First-principles data

BSG (Si$_{30}$B$_8$O$_{72}$, B:Si = 4:15), one triplet O2 molecule, at one cell's bottleneck, in a ring of 8 Si, 2 B and 10 O atoms, centred 1.85 Å from the nearest atom of the undisturbed glass, closest contact O to O 2.44 Å, at the transition state
functional: r2SCAN+rVV10
remark: the glass is a bond-switching model; the search can miss sites where the gas takes an electron or reacts
harmonic wavenumber of the guest with the glass held still (highest mode): 1620 cm-1
harmonic wavenumber of the guest with the glass held still (2nd highest mode): 280 cm-1
harmonic wavenumber of the guest with the glass held still (3rd highest mode): 260 cm-1
harmonic wavenumber of the guest with the glass held still (4th highest mode): 120 cm-1
harmonic wavenumber of the guest with the glass held still (5th highest mode): 80 cm-1

amorphous MgAl$_2$O$_4$ network, one triplet O2 molecule, at one cell's lowest site, centred 2.6 Å from the nearest atom of the undisturbed glass, closest contact O to Mg 2.45 Å, at rest
functional: r2SCAN+rVV10
remark: a learned potential made the glass; the search can miss sites where the gas takes an electron or reacts
harmonic wavenumber of the guest with the glass held still (highest mode): 1600 cm-1
harmonic wavenumber of the guest with the glass held still (2nd highest mode): 220 cm-1
harmonic wavenumber of the guest with the glass held still (3rd highest mode): 190 cm-1
harmonic wavenumber of the guest with the glass held still (4th highest mode): 180 cm-1
harmonic wavenumber of the guest with the glass held still (5th highest mode): 110 cm-1
harmonic wavenumber of the guest with the glass held still (6th highest mode): 70 cm-1

amorphous La$_2$Si$_2$O$_7$ network, one N2 molecule, at one cell's bottleneck, in a ring of 2 La, 3 Si and 5 O atoms, centred 0.7 Å from the nearest atom of the undisturbed glass, closest contact N to O 2.47 Å, at the transition state
functional: r2SCAN+rVV10
remark: a learned potential made the glass; bonds of the glass change
harmonic wavenumber of the guest with the glass held still (highest mode): 2360 cm-1
harmonic wavenumber of the guest with the glass held still (2nd highest mode): 380 cm-1
harmonic wavenumber of the guest with the glass held still (3rd highest mode): 340 cm-1
harmonic wavenumber of the guest with the glass held still (4th highest mode): 230 cm-1
harmonic wavenumber of the guest with the glass held still (5th highest mode): 150 cm-1

amorphous Al$_3$O$_3$N network, one N2 molecule, at one cell's lowest site, centred 2.08 Å from the nearest atom of the undisturbed glass, closest contact N to O 2.34 Å, at rest
functional: r2SCAN+rVV10
remark: a learned potential made the glass; for the intact gas, which may also react with the glass
harmonic wavenumber of the guest with the glass held still (highest mode): 2400 cm-1
harmonic wavenumber of the guest with the glass held still (2nd highest mode): 370 cm-1
harmonic wavenumber of the guest with the glass held still (3rd highest mode): 320 cm-1
harmonic wavenumber of the guest with the glass held still (4th highest mode): 200 cm-1
harmonic wavenumber of the guest with the glass held still (5th highest mode): 170 cm-1
harmonic wavenumber of the guest with the glass held still (6th highest mode): 130 cm-1

amorphous Na$_2$Si$_2$O$_5$ network, one triplet O2 molecule, at one cell's lowest site, centred 2.8 Å from the nearest atom of the undisturbed glass, closest contact O to Na 2.62 Å, at rest
functional: r2SCAN+rVV10
remark: a learned potential made the glass; the search can miss sites where the gas takes an electron or reacts
harmonic wavenumber of the guest with the glass held still (highest mode): 1590 cm-1
harmonic wavenumber of the guest with the glass held still (2nd highest mode): 150 cm-1
harmonic wavenumber of the guest with the glass held still (3rd highest mode): 110 cm-1
harmonic wavenumber of the guest with the glass held still (4th highest mode): 100 cm-1
harmonic wavenumber of the guest with the glass held still (5th highest mode): 80 cm-1
harmonic wavenumber of the guest with the glass held still (6th highest mode): 70 cm-1

amorphous Hf$_2$Si$_2$O$_5$N$_2$ network, one Ar atom, at one cell's bottleneck, in a ring of 2 Hf, 4 Si, 2 N and 4 O atoms, centred 1.83 Å from the nearest atom of the undisturbed glass, closest contact Ar to O 2.43 Å, at the transition state
functional: r2SCAN+rVV10
remark: a learned potential made the glass
harmonic wavenumber of the guest with the glass held still (highest mode): 350 cm-1
harmonic wavenumber of the guest with the glass held still (2nd highest mode): 300 cm-1

amorphous GeSe$_2$ network, one N2 molecule, at one cell's lowest site, centred 3.61 Å from the nearest atom of the undisturbed glass, closest contact N to Se 3.53 Å, at rest
functional: r2SCAN+rVV10
remark: a learned potential made the glass
harmonic wavenumber of the guest with the glass held still (highest mode): 2480 cm-1
harmonic wavenumber of the guest with the glass held still (2nd highest mode): 130 cm-1
harmonic wavenumber of the guest with the glass held still (3rd highest mode): 100 cm-1
harmonic wavenumber of the guest with the glass held still (4th highest mode): 90 cm-1
harmonic wavenumber of the guest with the glass held still (5th highest mode): 60 cm-1
harmonic wavenumber of the guest with the glass held still (6th highest mode): 40 cm-1

amorphous In$_2$O$_3$ network, one H2 molecule, at one cell's bottleneck, in a ring of 4 In and 4 O atoms, centred 1.74 Å from the nearest atom of the undisturbed glass, closest contact H to O 1.67 Å, at the transition state
functional: r2SCAN+rVV10
remark: a learned potential made the glass; bonds of the glass change; for the intact gas, which may also react with the glass
harmonic wavenumber of the guest with the glass held still (highest mode): 3760 cm-1
harmonic wavenumber of the guest with the glass held still (2nd highest mode): 1010 cm-1
harmonic wavenumber of the guest with the glass held still (3rd highest mode): 880 cm-1
harmonic wavenumber of the guest with the glass held still (4th highest mode): 790 cm-1
harmonic wavenumber of the guest with the glass held still (5th highest mode): 490 cm-1